Computed values

compound & system & theory & remark & result \\
\hline
restructured low-cristobalite SiO₂(101) carrying NH₂, after uptake of 3.7 HF nm⁻² & lateral cell area of 1.63 nm² & r²SCAN+rVV10 & from a provisional projection; the surface is metastable, as it has a lower form & mean ICOHP of the intact back bonds to O before the modification (surface Si bonded to 1 F of the added atoms) -8.88 eV; mean ICOHP of the intact back bonds to O after the modification (surface Si bonded to 1 F of the added atoms) -9.21 eV \\
initially bare tetragonal SrTiO3(001), TiO2-ended, after adsorbing 2.5 HF per nm² & 1.21 nm² cell & r²SCAN+rVV10 & a rebuilt layer, which a real surface needn't reach; from a provisional projection & mean ICOHP of the intact back bonds to O before the modification (surface Ti bonded to 2 F of the added atoms) -4.86 eV; mean ICOHP of the intact back bonds to O after the modification (surface Ti bonded to 2 F of the added atoms) -4.87 eV \\
hydroxylated monoclinic ZrO2(-111), with 4.5 bridging OH per nm², after adsorbing 0.8 HCl per nm² & 1.33 nm² cell & r²SCAN+rVV10 & a rebuilt layer, which a real surface needn't reach; from a provisional projection & mean ICOHP of the intact back bonds to O before the modification (surface Zr bonded to 1 Cl of the added atoms) -3.87 eV; mean ICOHP of the intact back bonds to O after the modification (surface Zr bonded to 1 Cl of the added atoms) -4.05 eV \\
initially clean monoclinic WO₃(001) with 2.8 O per nm² each replaced by 2 Br & lateral cell area of 1.08 nm² & r²SCAN+rVV10 & from a provisional projection & mean ICOHP of the intact back bonds to O before the modification (surface W bonded to 1 Br of the added atoms) -6.62 eV; mean ICOHP of the intact back bonds to O after the modification (surface W bonded to 1 Br of the added atoms) -6.83 eV \\